First-principles data

crystal; space group; system; method; remark; result
single Cl atom adsorbed on Fe(100); -; -; RPBE; -; "shortest distance to an Fe atom at the most stable adsorption site 2.39 Å; adsorption height at the most stable site, measured from the clean surface's topmost atom 2.14 Å; q_Bader at the most stable adsorption site -0.65 e; absolute value of the Hirshfeld-projected spin moment on the adatom, most stable site 0.16 μB"
wurtzite BeO; P63mc; vacancy of Be next to a vacancy of Be, in its lowest form at each charge; DD-r2SCAN; not checked against measurements; "lowest principal value of the force dipole tensor at defect charge q = 0 (positive when it dilates the crystal) 1.3 eV; P_2 (q = 0), elastic dipole tensor eigenvalue with P_1 ≤ P_2 ≤ P_3 (positive for expansion) 8.0 eV; largest eigenvalue of the defect force-dipole tensor at charge 0 (positive when the defect expands the lattice) 12.5 eV"
Ru(0001) slab with H adatoms in threefold fcc sites at full monolayer coverage; -; "C atom (in C12H31MoN4, which has no bond to the surface; bonded to N and 3 C; one of 2 alike) of reacted Mo(NtBu)2(NMe2)2 (turned into C12H31MoN4 (with H from the slab, with no bond to the surface)), coverage 0.63 per nm²"; r2SCAN on r2SCAN+rVV10 geometries; "other products may be lower; the hole is probably overscreened in this small cell; a charge-transfer final state, so the main line may lie higher"; "C Bader charge (core-hole state, incl. hole charge) -0.67 e; gain in QTAIM electron population of the adsorbate due to the core hole (exaggerates the charge transfer) 0.51"
short-circuited TiN(111)/Pca2_1-ZrO2(001)/TiN(111) heterostructure with each electrode terminated by its Ti plane; -; 8 cation planes thick, rock-salt TiN strained to fit the film, abrupt single-domain model, polarization counted from cubic fluorite, with 1/2 O added and 1/2 H added for each outermost cation at its top interface; RPBE on r2SCAN+rVV10 geometries; not checked against measurements; net energy change on reversing the polarization from down to up -0.28 J m-2
a-GaZnO (Ga:Zn = 2:1); -; "O atom (bonded to 2 Ga and 1 Zn; 3.11 Å from the defect) at interstitial H (charge -1; as a hydroxyl; nearest metals Ga at 2.4 Å, Ga at 2.5 Å, Ga at 2.6 Å, Ga at 2.8 Å and Zn at 3.0 Å)"; LAK on r2SCAN geometries; "such values missed their lab check; a learned potential made the glass; metals trap two of the electrons; includes a lasting rearrangement of the glass"; electric quadrupole coupling constant C_Q of the O-17 nucleus 4.89 MHz
CN4Si2; Aea2; substitutional Hf on the C site; HSE06 hybrid DFT; this charge state isn't settled; "Hf–N nearest-neighbour bond length for charge +1 1.85 Å; off-center displacement of Hf (charge state +1) 1.98 Å; Hf–N nearest-neighbour bond length for charge 0 1.87 Å; off-center displacement of Hf (charge state 0) 1.47 Å; Hf–N nearest-neighbour bond length for charge -2 1.90 Å; off-center displacement of Hf (charge state -2) 1.77 Å"
Au/Mo(110) (single adatom, 3% biaxial compression); -; -; r2SCAN+rVV10; -; "shortest interatomic distance to Mo at the top of the lowest hopping barrier 2.63 Å; adatom z coordinate at the saddle point of the easiest hop, with the clean surface's topmost atom at z = 0 2.25 Å; Bader charge at the saddle point for the most favorable hop -0.51 e; adatom spin moment magnitude (Hirshfeld) at the lowest-barrier hopping saddle point 0.00 μB"
initially bare Rh(111), after adsorbing 8.0 S per nm²; -; reaction H2S(g) → S(surface) + H2(g), 0.75 nm² cell; r2SCAN+rVV10; "this method missed its lab check; r2SCAN+rVV10's magnetism here may be an artefact"; ΔE_r averaged over coverage from 0 to this value -1.89 eV
polar orthorhombic HfO2; Pca2_1; substitutional Ti on the Hf site neighboring an O monovacancy, charge +1, spin 1/2, on the O site with 4 Hf at a mean 2.18 Å, about C1 symmetry, nucleus: O with 1 Ti at 1.91 Å and 2 Hf at 2.12 to 2.13 Å, 1.91 Å from the atom with the most spin; r2SCAN on HSE06 geometries; "the electron may be partly the host's own; in a test radical the isotropic part was over 25% off the all-electron value"; "isotropic ¹⁷O hyperfine constant A_iso 4.65 MHz; A_dip(¹⁷O) (A∥ = A_iso + 2A_dip) -0.89 MHz"
the reaction Ni(CH2CHCH2)(Cp)* → Ni(Cp)* + CH2CHCH2* on Ni-terminated δ-Ni2Si(100) (axes b < a < c) precovered with 2.9 N(CH3)2 per nm²; -; 1.05 nm² cell; RPBE//rev-vdW-DF2; "the surface itself rearranges; the layer rearranges into a higher form than its reference, and a lower one may exist; it binds differently on the clean surface; the clean surface's value is doubtful"; E_TS(covered) − E_TS(clean), both relative to the gas phase 3.44 eV
HF/H3O⁺-mediated aqueous Si-O bond scission in Si(CH2CH2CF3)(CH3)2-OSiH3, modelling a silylated oxide or a low-k film; -; 3 further explicit waters, etchant at 1 mol/L, its parts already together, direct path with no adduct; ωB97M-V/C-PCM//B3LYP-D4; this method missed its lab check; "activation free energy at 25 °C (largest rise from the reactants or any earlier minimum) 85.7 kJ mol⁻¹; decadic logarithm of the Eyring–Polanyi rate per bond in s⁻¹ at 25 °C with the pre-formed etchant complex at 1 mol dm⁻³ -2.2"
SiO2; P3121; (01-12) surface, α-quartz structure, 16.0 Å slab, relaxed in the 1×1 cell, cut between atomic planes 0.23 Å apart, with O outermost on one side and Si on the other, on the side cut with Si outermost, for the O atom 0.79 Å below the outermost atom; r2SCAN meta-GGA; "a lower magnetic state may have been missed; may depend on the slab's thickness; the slab may have begun to change phase, so it may depend on the thickness; the clean faces are a reconstruction, which may need heat to form; the indices depend on the axes' setting, which may be turned 180° about c from the usual one"; "atomic displacement along the outward surface normal from the bulk-truncated position -0.10 Å; lateral displacement relative to the bulk-terminated position 1.00 Å; net Bader charge -1.63 e; closest O-Si contact 1.665 Å"